Calculated properties

With PBE0, we obtain for a pair made of a S atom occupying an O lattice site and an Al atom occupying a Hf lattice site in baddeleyite-type HfO₂ (remark: the host may rearrange around Al_Hf–S_O(+5); Al_Hf–S_O(+5) may not be converged; the host may rearrange around S_O(+6); S_O(+6) may not be converged; a level of Al_Hf–S_O may be missing) a binding energy (positive if they attract) (Al_Hf(-1) + S_O(+6) → Al_Hf–S_O(+5)) of 3.79 eV.